Calculations on cubic NaPd3S4 (space group Pm-3n) with r²SCAN yield a ΔHf of -0.51 eV atom⁻¹.
With r²SCAN+rVV10, we obtain for tetragonal La16Pd15SnSb32 (space group I-42m) a ΔHf of -0.98 eV atom⁻¹.
Calculations on rhombohedral ScNbNi2Sn2 (space group R3m) with r²SCAN+rVV10 yield a ΔHf of -0.59 eV atom⁻¹.
Calculations on tetragonal CdZnTe2 (space group P-4m2) with r²SCAN+rVV10 yield a ΔHf of -0.51 eV atom⁻¹.